| crystal | system | functional | remark | Bader atomic charge of the N atom taking part in the reaction, at the transition state [e] | Bader atomic charge of the Ru atom taking part in the reaction, at the transition state [e] |
|---|---|---|---|---|---|
| amorphous Si3N4 with 4.3 NH2 and 4.3 NH per nm², carrying the product of Ru(tmm)(CO)3 → Ru(tmm)(CO)2* + CO | reaction Ru(tmm)(CO)2* + H2 → Ru(tmm)(CO)2(H2) (which leaves the surface), lateral cell area: 1.16 nm² | r2SCAN+rVV10 | one patch of a glass that a learned potential made; the slab has a lower form | -1.54 | 0.86 |